First-principles data

* CaHoPd₂ (Fm3̄m, cubic), under biaxial strain of -1.5% in the (001) plane: DFT (PBEsol) (remark: not the ground state) density 8.493 g/cc, average nearest-neighbor distance 2.983 Å, minimum first-shell distance around Ho 2.983 Å, longest Ho–neighbour distance in the first coordination sphere 2.983 Å, relative change in the (001) interplanar spacing 1.581 %
* FeRu (R-3m): DFT (PBEsol) (remark: not the ground state; doubtful) density 10.66 g/cc
* PbCdPF (P4/nmm, tetragonal): rVV10 density 7.356 g/cc, average nearest-neighbor distance 2.659 Å, unit cell dimension a 4.246 Å, c-axis lattice parameter 9.256 Å, average of the 4 shortest interatomic distances from the Pb site 2.573 Å
* MgZn4Se3Te2 (R3m): DFT (PBEsol) density 5.076 g/cc, average nearest-neighbor distance 2.504 Å, unit cell dimension a 4.140 Å, c-axis lattice parameter 51.42 Å, average of the 4 shortest interatomic distances from the Mg site 2.712 Å
* CaPbF₄ (P4/mmm, tetragonal): DFT (PBE) density 5.612 g/cc, average nearest-neighbor distance 2.455 Å, unit cell dimension a 4.049 Å, c-axis lattice parameter 5.835 Å, average of the 8 shortest interatomic distances from the Pb site 2.559 Å
* cubic Na₃Bi: r2SCAN meta-GGA density 4.199 g/cc, average nearest-neighbor distance 3.293 Å, unit cell dimension a 7.604 Å, average of the 8 shortest interatomic distances from the Na site 3.293 Å; vs observed: Na3Bi (P63/mmc): density 3.7 g/cm³ (X-ray density)
* γ-CuBr, -0.8% uniaxial deformation along [110]: DFT (PBEsol) density 5.468 g/cc, average nearest-neighbor distance 2.418 Å, minimum first-shell distance around Cu 2.418 Å, longest Cu–neighbour distance in the first coordination sphere 2.420 Å, ⟨ε⊥⟩ 0.310 %; vs observed: unstrained CuBr (F-43m): density 5.1 g/cm³
* 2H-SiC (P6₃mc, hexagonal), wurtzite-type initial configuration: r2SCAN meta-GGA density 3.223 g/cc, average nearest-neighbor distance 1.883 Å, unit cell dimension a 3.075 Å, c-axis lattice parameter 5.047 Å, shortest interatomic distance involving Si 1.883 Å; vs observed: density 3.2 g/cm³ (2H wurtzite, single crystal, X-ray density, X-ray diffraction), a = 3.076, c = 5.048 Å (2H)
* CaFe₂O₄ (I4₁/amd, tetragonal): DFT (PBEsol) density 4.352 g/cc, average nearest-neighbor distance 2.015 Å, unit cell dimension a 5.955 Å, c-axis lattice parameter 9.287 Å, average of the 4 shortest interatomic distances from the Ca site 2.180 Å; vs observed: CaFe2O4 (Pnma): density 4.68 g/cm³
* CoCO3 (R-3c): DFT (PBE) density 4.138 g/cc, average nearest-neighbor distance 1.461 Å, unit cell dimension a 4.686 Å, c-axis lattice parameter 15.06 Å, average of the 6 shortest interatomic distances from the Co site 2.122 Å; vs observed: density 4.13 g/cm³ (288 to 298 K), a = 4.658, c = 14.958 Å (calcite type (cobalticalcite), 299 K, X-ray diffraction)
* Ga₂AlP₂As (P3m1, trigonal): DFT (PBEsol) density 3.990 g/cc, average nearest-neighbor distance 2.372 Å, unit cell dimension a 3.903 Å, c-axis lattice parameter 9.569 Å, average of the 4 shortest interatomic distances from the Ga site 2.388 Å
* bcc W: DFT-LDA density 19.69 g/cc, average nearest-neighbor distance 2.721 Å, unit cell dimension a 3.142 Å, average of the 8 shortest interatomic distances from the W site 2.721 Å; vs observed: density 19.3 g/cm³ (bcc, wire), a = 3.165 Å (bcc, 298 K)
* Mg₃AsH₃ (Pm3̄m, cubic): DFT (PBEsol) density 2.131 g/cc, average nearest-neighbor distance 2.450 Å, unit cell dimension a 4.899 Å, average of the 6 shortest interatomic distances from the As site 2.450 Å
* HfZn₃ (P6₃/mmc, hexagonal): DFT (PBEsol) density 10.12 g/cc, average nearest-neighbor distance 2.689 Å, unit cell dimension a 5.750 Å, c-axis lattice parameter 4.294 Å, average of the 12 shortest interatomic distances from the Hf site 2.821 Å
* La2ScTiO6 (P4/mmm): DFT (PBE) density 5.971 g/cc, average nearest-neighbor distance 2.156 Å, unit cell dimension a 4.021 Å, c-axis lattice parameter 8.025 Å, average of the 6 shortest interatomic distances from the Ti site 1.990 Å
* CdHg₅S₆ (Pm, monoclinic): DFT (PBE) density 6.766 g/cc, average nearest-neighbor distance 2.586 Å, unit cell dimension a 7.321 Å, cell parameter along the b axis 4.232 Å, c-axis lattice parameter 10.36 Å, β (conventional cell) 90.05 deg